Computed values

Crystal & System & Method & Remark & ⁷¹Ga quadrupolar coupling constant C_Q [MHz] & η$_Q$ \\
\hline
amorphous InGaZnO4 of low density (5.53 g/cm³) & Ga atom (bonded to 4 O; 2.89 Å from the defect) at interstitial H (charge -1; as H on metal; nearest metals Ga at 1.7 Å, Ga at 2.0 Å, Zn at 2.9 Å, Ga at 2.9 Å and Ga at 3.4 Å) & r2SCAN & such values missed their lab check; a learned potential made the glass; usually not the lowest form at this charge; includes a lasting rearrangement of the glass & -9.3 & 0.08 \\